Calculated properties

Crystal & Symmetry & System & Functional & Diffusion barrier of fluorine vacancies along the easiest route [eV] \\
\hline
Ba$_{2}$NiF$_{6}$ & I4/mmm & ion: F, by: vacancy, directions: 1 & r2SCAN+U+rVV10 (on a learned potential's structures, which DFT didn't relax again where its forces were small, with any size correction from that potential's own relaxations) & 0.58 \\